First-principles data

Within MACE-MPA-0 (machine-learned potential), TaMo3CN (Imm2, no. 44) (remark: without LO-TO splitting) is found to have a highest phonon wavenumber at q = 0 (without LO–TO splitting) of 448 cm-1.
Cs2LiCrBr6 (P-3m1, no. 164) was studied in SevenNet-0 (machine-learned potential) (remark: without LO-TO splitting), where its highest phonon wavenumber at q = 0 (without LO–TO splitting) equals 280 cm-1.
Within PET-OMat-S+D3(BJ) (machine-learned potential), Sr3SSe2 (P-3m1, no. 164) (remark: without LO-TO splitting) is found to have a highest phonon wavenumber at q = 0 (without LO–TO splitting) of 233 cm-1.
MnCo4Ga5 (P4/mmm) was studied in PBEsol (remark: without LO-TO splitting), where its highest phonon wavenumber at q = 0 (without LO–TO splitting) equals 263 cm-1.